Computed values

cubic KTl2MoF6 [#225]
functional: r2SCAN+U
electron density of states mass: 0.77 m_e
effective density of conduction states at 300 K: 1.7e+19 per cm³
distance to the next conduction band of its spin: 0.90 eV
distance to the conduction bottom of the other spin: 0.08 eV
hole mass: 15 m_e
hole density of states mass: 24 m_e

triclinic HgC3NH4Cl2 [#2]
functional: r2SCAN+rVV10
mean electron effective mass: 2.30 electron masses

FrTl3Br8 [P-3m1]
functional: HSE06
computed least direct gap: 2.42 eV
computed band gap with spin-orbit coupling: 2.24 eV
computed least direct gap with spin-orbit coupling: 2.24 eV

monoclinic CsKUS3 [#15]
functional: r2SCAN+rVV10
volume: 33.5 Å³ per atom

monoclinic Ac2MnN4 [#11]
functional: HSE06
computed band gap: 1.12 eV

monoclinic La2Zn2Si [#12]
functional: r2SCAN
colour CIELAB (L*): 77
colour CIELAB (a*): -2
colour CIELAB (b*): 4
colour CIELAB (C*): 4

C12H12O4 [C2/m]
functional: r2SCAN+rVV10
hole mass (at 22° from [101]): 6.1 m_e
hole mass (at 21° from [10−1]): 8.5 m_e
hole mass (along b): 34 m_e

orthorhombic LiSrLaS3 [#62]
functional: r2SCAN
volume: 22.9 Å³ per atom